Computed values

DD-PBE0 on HSE06 geometries predicts that Na on Mg's site next to a vacancy of O in MgO [Fm-3m] (charge 0, spin 1/2, about C4v symmetry, nucleus: Mg with 5 O at 2.03 to 2.09 Å, with the most spin) (remark: the isotropic part lacks core polarization) has a ²⁵Mg isotropic hyperfine coupling constant of -15.9 MHz and an axial component b of the ²⁵Mg hyperfine tensor (A∥ = A_iso + 2b) of -1.77 MHz.